formula, symmetry, method, formation enthalpy [eV atom⁻¹]
rhombohedral RaRuF6, R-3m, r2SCAN, -2.90
trigonal BaSrHg2Pb2, P3m1, r2SCAN, -0.62
Zr3Pd4P4, Immm, r2SCAN, -1.00
Ti4Ga3, P63/m, r2SCAN, -0.39
tetragonal MoPt6Au, P4/mmm, r2SCAN, -0.17
rhombohedral Sr2Zn12Al5, R-3m, r2SCAN, -0.18
Na3Ni2SnO6, P-1, r2SCAN+U, -1.65
monoclinic Na3BiPu2Se6, C2/m, r2SCAN+rVV10, -1.46
TaNbMoMn, F-43m, r2SCAN, -0.06
tetragonal YAuIn5, P4/mmm, r2SCAN, -0.37
Li4MnCr3(PO4)4, Pm, r2SCAN+U, -2.44
PrFeSi2, Cmcm, r2SCAN, -0.57
orthorhombic Pd8GaTe2, Immm, r2SCAN, -0.33
rhombohedral HgIn2ThI6, R3, r2SCAN+rVV10, -0.82
tetragonal Mg9ZnIn2, P4/mmm, r2SCAN, -0.07
orthorhombic V6CoRh5, Immm, r2SCAN, -0.34
orthorhombic RbLaTeBr2, Cmcm, r2SCAN+rVV10, -1.98
monoclinic Pd8Pt2Ag, C2/m, r2SCAN, -0.02
BaSrMnS3, Pnma, r2SCAN+rVV10, -2.03
monoclinic Cu7Ge3, C2/m, r2SCAN, 0.09
rhombohedral TlBiCu2Cl6, R-3, r2SCAN+rVV10, -0.94
tetragonal CaNi2Ga2, I4/mmm, r2SCAN, -0.44
tetragonal LaCoSn3, I4mm, r2SCAN, -0.43
CsLiSiAs2, Cmme, r2SCAN+rVV10, -0.53